r2SCAN+rVV10 run on HgCd4Te5 (R3m), interstitial Si (remark: for that concentration alone, with the framework broken) finished: E_bind (single Si interstitial) = -1.96 eV
r²SCAN run on Sc2AsS (R-3m), interstitial Si (remark: with one S atom pushed out of its site) finished: E_bind (single Si interstitial) = -4.09 eV, relaxation volume of one Si interstitial = 35.6 Å^3